Computed values

When a surface Hf atom (bonded to 4 O, and to O of the adsorbate; 0.8 Å below the adsorbate-free surface's top heavy atom) beside intact adsorbed acetylacetone (enol) on clean m-HfO2(001) (areal coverage of 0.95 per square nanometer) is calculated with r2SCAN ΔSCF on r2SCAN+rVV10 geometries (remark: its lab check passed, but had no case like this; the surface is metastable, as it has a lower form; its calibration, in a metal, may not carry over; at best metastable, as a reacted form is lower; a bond of the surface opens; less sure for a transition metal in a compound), the core-level Hf 4f7/2 binding energy (from the vacuum level of the adsorbate-free surface, calibrated to one measured line) is 21.86 eV.

When the gas-phase electron-impact dissociative ionization GaOI + e⁻ → I⁺ + GaO + 2e⁻ is calculated with ωB97M-V//ωB97X-D3(BJ) (remark: not checked against measurements), the thermochemical threshold energy at 0 K is 12.69 eV.

When the surface reaction Ti(CH3)Cl2* → Ti(CH3)Cl* + Cl* on the Al-terminated γ-TiAl(110) surface is calculated with r2SCAN+rVV10//rev-vdW-DF2 (remark: the same calculation in rev-vdW-DF2 missed its lab check; the energy of spin polarization is rev-vdW-DF2's; no saddle was found on the path; the slab's lower magnetic state isn't used), the energy of the proposed path's top above the adsorbed reactant is 0.45 eV.

We ran r2SCAN+rVV10 on a C atom (bonded to 2 H, O and C; one of 4 alike) of intact adsorbed Si(OEt)4 on clean CoSi2(111) with the surface stacking sequence Si/Co/Si (areal coverage of 0.91 per square nanometer) and found that its bond length C-H is 1.09 Å, its bond length C-O is 1.47 Å, its bond length C-C is 1.51 Å and its height above the adsorbate-free surface's top heavy atom is 2.7 Å.

We ran ωB97M-V/C-PCM//B3LYP-D4 on the aqueous oxidation of the Si-Si bond of Si(GeH3)(SiH3)(OH)-SiH3 (a cluster model of SiGe) by HO2⁻ (stepwise oxidation mechanism, 3 additional explicit waters, etchant concentration 1 mol/L) (remark: this method missed its lab check) and found that its Gibbs energy barrier at 25 °C (largest rise from the reactants or any minimum reached first) is 27.4 kJ/mol and its log10 of the Eyring rate per bond in s⁻¹ (25 °C, 1 mol/L of etchant) is 8.0.

When bond scission in adsorbed SiH2I yielding SiH2* + I* on the Si/Ti-terminated (131) plane of the C54 polymorph of TiSi2 (Miller indices for a < b < c) is calculated with rev-vdW-DF2 (remark: this method missed its lab check; no saddle was found on the path), the energy of the proposed path's top above the adsorbed reactant is 0.00 eV.

We ran PBE0-D3(BJ)/SMD//B3LYP-D4 on H2SO4-assisted hydrolysis of the Si–O bond in Si(CH3)3-OSiH3 (a low-k organosilicate cluster model) in aqueous solution (3 additional explicit water molecules, 1 M preassociated etchant, associative pathway) (remark: this method missed its lab check) and found that its Gibbs energy barrier at 25 °C (largest rise from the reactants or any minimum reached first) is 95.3 kJ/mol and its log10 of the Eyring rate per bond in s⁻¹ (25 °C, 1 mol/L of preassociated etchant) is -3.9.

We ran ωB97M-V//ωB97X-D3(BJ) on the gas-phase dissociative electron attachment e⁻ + RuCpH(CO)2 → RuCpH(CO)⁻ + CO (remark: not checked against measurements) and found that its thermochemical threshold energy at 0 K is 0.90 eV.

We ran ωB97X-D3(BJ) on the conversion of Rh(acac)(CO) to Rh(C2H5)(acac)I(CO) by vapor-phase oxidative addition of CH3CH2I (acac: acetylacetonate) and found that its C-I distance (broken bond, in the product) is 3.39 Å, its C-I Mayer bond order (broken bond, in the product) is 0.00, its Rh-C distance (new bond in the product) is 2.04 Å, its Rh-C Mayer bond order (new bond in the product) is 1.05, its Rh-I distance (new bond in the product) is 2.58 Å and its Rh-I Mayer bond order (new bond in the product) is 1.03.

We ran HSE06 on r2SCAN geometries on an O atom (neighbours Ga at 1.81 Å (which has 4 O), In at 2.13 Å (5 O), In at 2.15 Å (7 O); 2.25 Å from the defect) at an O vacancy (charge +2; the missing O was bonded to 2 In and 2 Ga; nearest metals Ga at 2.2 Å, In at 2.6 Å, In at 2.7 Å, Ga at 2.7 Å and Ga at 3.4 Å) in a-In-Ga-O (cation ratio In:Ga = 2:1) (remark: such values missed their lab check; a learned potential made the glass) and found that its quadrupole coupling C_Q of ¹⁷O is 5.71 MHz and its field-gradient asymmetry η is 0.37.

We ran r²SCAN on an In atom (bonded to 5 O; to 6 O without the defect; 2.56 Å from the defect) at an O vacancy holding one H (charge -1; as H on metal; the missing O was bonded to 3 In and 1 Ga; nearest metals In at 2.1 Å, In at 2.3 Å, Ga at 2.4 Å, In at 2.6 Å and Ga at 3.7 Å) in a-InGaZnO4 (remark: not checked against measurements; a learned potential made the glass; metals trap two of the electrons, and in HSE06 such forms are almost never as stable as charge +1; without the cell's charged background, about 0.2 eV higher per unit of positive charge; with the core hole its sign may differ) and found that its initial-state In 1s binding-energy shift (relative to its element's mean in the defect-free film) is 0.19 eV and its initial-state In 1s binding-energy shift (relative to the same atom without the defect) is -0.17 eV.

When polar orthorhombic (Pca21) Hf0.75Zr0.25O2 with Al on 12.5% of the cation sites and compensating vacancies on 3.12% of the O sites (stress-free, one quasi-random Hf21Zr7Al4O62 cell) is calculated with GGA-PBEsol, the mean static permittivity (at fixed strain) is 25.6, the static permittivity along the long axis a (at fixed strain) is 20.3, the static permittivity along b (at fixed strain) is 26.2 and the static permittivity along the polar axis c (at fixed strain) is 30.4.

When the reaction MoH2(EtCp)2* + H* → MoH2(EtCp)* + EtCpH* on Mo(110) (EtCpH: 1-ethylcyclopentadiene) is calculated with r2SCAN+rVV10//rev-vdW-DF2 (remark: this method puts whole depositions too far uphill), the reaction energy (each species adsorbed separately) is 0.30 eV.

When the reaction Ti-O + H2 → Ti-H + H-O of one molecule with one Ti-O bond in TiO2 (amorphous) (for cleavage of one 1.87 Å bond selected for a low transition-state energy, where the attacked Ti has 5 O neighbors and the departing O has 3 Ti neighbors, with angles of 101° and 124° to the bond at that O) is calculated with r2SCAN+rVV10 (remark: this method missed its lab check on reaction energies; a learned potential made the glass; other bonds change too; the search is unsure in glasses with a metal; reducing the cations instead may be far more favourable; the attacked bond doesn't fully break), the free energy of reaction (each gas at 1 bar, 25 °C) is 1.30 eV, the free energy of reaction (each gas at 1 bar, 400 °C) is 1.81 eV and the free energy of reaction (each gas at 1 bar, 900 °C) is 2.49 eV.

When an O atom (bonded to 2 In and 1 Ga; 2.50 Å from the defect) at an O vacancy holding one H (charge -1; as H on metal; the missing O was bonded to 4 In; nearest metals In at 2.1 Å, In at 2.3 Å, In at 2.3 Å, In at 2.6 Å and Ga at 3.1 Å) in amorphous In-Ga oxide (In:Ga = 1:1) is calculated with r²SCAN (remark: not checked against measurements; a learned potential made the glass; it may ionize in a larger cell; metals trap two of the electrons, and in HSE06 such forms are almost never as stable as charge +1; without the cell's charged background, about 0.2 eV higher per unit of positive charge; with the core hole its sign may differ), the initial-state O 1s binding-energy shift (relative to its element's mean in the defect-free film) is -0.31 eV and the initial-state O 1s binding-energy shift (relative to the same atom without the defect) is 0.07 eV.

When the reaction RuCpEt(CO)2 → Ru(C5H5)Et(CO)* + CO (RuCpEt(CO)2 = dicarbonyl(cyclopentadienyl)(ethyl)ruthenium) on AlN(0001) surface terminated by NH2 on three quarters of the top Al and by NH3 on the remaining quarter (1.00 nm² supercell, gas pressure 10 Pa) is calculated with transition-state theory on r2SCAN+rVV10 (remark: this method missed its lab check on sticking probabilities; a lower path may exist; the polar slab has an unscreened field), the log10 of the net rate per site in s⁻¹, ignoring competing reactions (150 °C) is -19.4, the log10 of the net rate per site in s⁻¹, ignoring competing reactions (250 °C) is -15.7, the log10 of the net rate per site in s⁻¹, ignoring competing reactions (350 °C) is -13.1 and the log10 of the net rate per site in s⁻¹, ignoring competing reactions (450 °C) is -11.3.

When a two-atom system of uncharged Cs and Lu in free space (state: lowest found, energy reference: free atoms) is calculated with scalar-relativistic ωB97M-V (remark: not checked against measurements), the interaction energy (1.5 Å apart) is 46.32 eV, the interaction energy (1.6 Å apart) is 33.01 eV, the interaction energy (1.8 Å apart) is 17.11 eV, the interaction energy (2 Å apart) is 8.883 eV, the interaction energy (2.2 Å apart) is 4.583 eV and the interaction energy (2.4 Å apart) is 2.319 eV.

We ran r2SCAN+rVV10 on calcium- and hafnium-codoped wurtzite AlN, with 8.33% and 8.33% of cation sites occupied, respectively ((0001) film, in-plane biaxial strain +2%, a single quasi-random Al40Ca4Hf4N48 configuration) and found that its mean Born effective charge of N (perpendicular to c) is -2.62 e and its mean Born effective charge of N (along c) is -2.83 e.

We ran r²SCAN on Al-doped InGaZnO4 (R3m, 25% of Zn sites substituted, 3.1×10²¹ cm⁻³) (crystal with separate Ga and Zn layers, neutral dopants in a periodic supercell, undoped r2SCAN lattice parameters, without SOC) (remark: not checked against measurements) and found that its Fermi level above the conduction band edge (undoped host with as many electrons in rigid bands) is 1.979 eV and its density of states at the Fermi level (undoped host with as many electrons in rigid bands) is 3.4e+21 per eV per cm³.

When an unsupported w-GaN(0001) film (P6_3mc, 2 cation layers) (2×2 cell, with 1 × (N³⁻ added on the positive face and N³⁻ taken off on the negative face) per 35 Å² cell, faces named by its polarization as cut) is calculated with HSE06 on r2SCAN+rVV10 geometries (remark: not checked against measurements; the film left that phase as it relaxed, and what it became depends on the search; the phase may yet survive in DFT; the k-mesh can miss a band edge), the ionisation energy (polarization's positive face) is 5.33 eV, the ionisation energy (polarization's negative face) is 5.85 eV, the electron affinity (polarization's positive face) is 2.88 eV, the electron affinity (polarization's negative face) is 3.41 eV and the computed band gap (counting any surface states) is 2.45 eV.

When the aqueous half-reaction [CoCl3(H2O)3] + e⁻ ⇌ [CoCl3(H2O)3]⁻ is calculated with PBE0-D3(BJ)/SMD//B3LYP-D4 with no outer waters and a literature proton hydration energy (remark: the same calculation in ωB97M-V/SMD missed its lab check; the method's mean absolute error on like measurements is 0.38 V), the standard reduction potential vs SHE is 1.90 V.

When an In atom (bonded to 6 O; 3.41 Å from the defect) at an O vacancy (charge +2; the missing O was bonded to 4 In; nearest metals In at 2.0 Å, In at 2.1 Å, In at 2.3 Å, In at 2.6 Å and In at 3.4 Å) in amorphous In-Zn oxide (In:Zn = 2:1) is calculated with LAK on r2SCAN geometries (remark: such values missed their lab check, which had only other elements; a learned potential made the glass), the quadrupole coupling C_Q of ¹¹⁵In is 205 MHz.

When the reaction O-H* + Ru(EtCp)(NC4H4) → O-Ru(NC4H4)* + EtCpH (Ru(EtCp)(NC4H4) = (ethylcyclopentadienyl)(pyrrolyl)ruthenium) on amorphous Al2O3 with 7.2 OH per nm² (1.11 nm² cell) is calculated with r2SCAN+rVV10 (remark: one patch of a glass that a learned potential made; the slab has a lower form), the length of the new Ru-O bond in the product is 1.98 Å.

When a Hf atom (in C12H14Hf; bonded to 10 C, and to O of the surface) of the adsorbed product of the step O-Hf(MeCp)2(OMe)* + H → O-Hf(MeCp)2* + MeOH (earlier: Hf(MeCp)2Me(OMe) binds at O-H and loses Me as CH4) on α-cristobalite SiO2(101) with 4.9 single silanols per nm² (coverage 0.61 per nm²) is calculated with r2SCAN on r2SCAN+rVV10 geometries (remark: the product may have lower forms), the Bader charge of Hf (ground state) is 1.87 e, the Bader charge of Hf (with the core hole, counting its charge) is 1.88 e, the local spin moment of Hf (ground state) is 0.80 μB, the local spin moment of Hf (with the core hole) is 1.08 μB and the adsorbate's gain of Bader electrons with the core hole (which overstates the charge transfer) is 0.17.